DFT results

## sphalerite-structure GaN:(Zn,Ge) with 16.7 at.% Zn and 16.7 at.% Ge relative to all cations, zero stress, one Ga32Zn8Ge8N48 special quasirandom structure (SQS)
GGA-PBEsol results
remark: not checked against measurements
energy difference from the wurtzite phase, E − E_wurtzite: -13.0 meV per formula unit